formula & space group & functional & result \\
\hline
Au2 Ca1 O16 S4 & C2/m & DFT (r2SCAN) & root-mean-square displacement of calcium atoms along a at 298 K 0.110 Å; RMS atomic displacement (Ca, b axis, 298 K) 0.105 Å; rms vibrational amplitude of calcium in the c direction at 298 K 0.110 Å; root-mean-square displacement of gold atoms along a at 298 K 0.104 Å; RMS atomic displacement (Au, b axis, 298 K) 0.084 Å; rms vibrational amplitude of gold in the c direction at 298 K 0.105 Å \\
As1 Ge1 P1 Zn1 & R3m & DFT (r2SCAN) & rms vibrational amplitude of zinc in the c direction at 298 K 0.111 Å; 298 K rms displacement ⟨u_⊥c²⟩^(1/2) of zinc atoms 0.103 Å; rms vibrational amplitude of germanium in the c direction at 298 K 0.093 Å; 298 K rms displacement ⟨u_⊥c²⟩^(1/2) of germanium atoms 0.089 Å; rms vibrational amplitude of arsenic in the c direction at 298 K 0.085 Å; 298 K rms displacement ⟨u_⊥c²⟩^(1/2) of arsenic atoms 0.090 Å \\
Cu2 Mg1 S3 Se1 Si1 & Cm & DFT (r2SCAN) & root-mean-square displacement of copper atoms along a at 298 K 0.122 Å; RMS atomic displacement (Cu, b axis, 298 K) 0.126 Å; rms vibrational amplitude of copper in the c direction at 298 K 0.123 Å; root-mean-square displacement of magnesium atoms along a at 298 K 0.108 Å; RMS atomic displacement (Mg, b axis, 298 K) 0.106 Å; rms vibrational amplitude of magnesium in the c direction at 298 K 0.125 Å \\
F8 Hg2 Sr1 & I422 & DFT (r2SCAN) & rms vibrational amplitude of strontium in the c direction at 298 K 0.103 Å; 298 K rms displacement ⟨u_⊥c²⟩^(1/2) of strontium atoms 0.132 Å; rms vibrational amplitude of mercury in the c direction at 298 K 0.144 Å; 298 K rms displacement ⟨u_⊥c²⟩^(1/2) of mercury atoms 0.115 Å; rms vibrational amplitude of fluorine in the c direction at 298 K 0.190 Å; 298 K rms displacement ⟨u_⊥c²⟩^(1/2) of fluorine atoms 0.161 Å \\